Crystal, Case, Method, Remark, Diagonal component of the surface stress tensor along the 10.08 Å cell edge (tension positive) [N/m], Surface stress perpendicular to the 10.08 Å cell edge (tensile positive) [N/m], Absolute value of the shear surface stress τxy with x parallel to the 10.08 Å lattice vector [N/m]
a free-standing (112) film of 8 cation layers cut from tetragonal (P42/nmc) HfO2, "indexed on a 3.6 × 3.6 × 5.2 Å cell, 2×1 cell, bare", r2SCAN+rVV10, not checked against measurements; it may have no barrier to the lower form; only metastable, -2.41, 6.64, 0.06